Calculated properties

We ran r²SCAN+rVV10 on O-vacancy defect near the interface of an amorphous SiO2 film on amorphous InGaZnO4 (model #2) (1.8 Å into the amorphous SiO2 from interface 1, total charge 0, reaction: Si-Si + H2O → Si-OH + H-Si) (remark: one path at one site in one model; the bonds that change differ from those named; may include a change elsewhere in the stack; not checked against measurements) and found that its initial-state energy relative to the isolated neutral site and gas-phase H2O is -0.72 eV and its final-state energy on the reaction path, measured from the unreacted neutral site and isolated H2O is -3.00 eV.
We ran r²SCAN on a regular Si-N bond near the interface of nitrided SiO2 on Si(001) (1.5 Å into the amorphous SiO2 from interface 1, total charge 0, reaction: Si-N + H2O → Si-OH + H-N) (remark: one path at one site in one model; not checked against measurements) and found that its initial-state energy relative to the isolated neutral site and gas-phase H2O is 0.54 eV, its transition-state energy, ETS, with the bare neutral site and H2O in the gas phase as the energy zero is 1.71 eV and its final-state energy on the reaction path, measured from the unreacted neutral site and isolated H2O is 0.74 eV.
When a regular Si-O bond near the interface of orthorhombic Hf0.5Zr0.5O2(100) on amorphous SiO2 (0.6 Å into the amorphous SiO2 from interface 1, total charge 0, reaction: among the atoms of Si-O + H2O, a step that breaks Hf-O, Hf-O and O-H and forms Hf-O and O-H) is calculated with RPBE (remark: one path at one site in one model; not checked against measurements), the initial-state energy relative to the isolated neutral site and gas-phase H2O is -0.47 eV and the final-state energy on the reaction path, measured from the unreacted neutral site and isolated H2O is 1.08 eV.
We ran HISS on a regular Si-O bond near the interface of monoclinic HfO2(001) on amorphous SiO2 (0.6 Å into the amorphous SiO2 from interface 1, total charge 0, reaction: Si-O + H2O → Si-OH + H-O) (remark: one path at one site in one model; the bonds that change differ from those named; not checked against measurements) and found that its initial-state energy relative to the isolated neutral site and gas-phase H2O is -0.24 eV, its transition-state energy, ETS, with the bare neutral site and H2O in the gas phase as the energy zero is 1.47 eV and its final-state energy on the reaction path, measured from the unreacted neutral site and isolated H2O is -0.13 eV.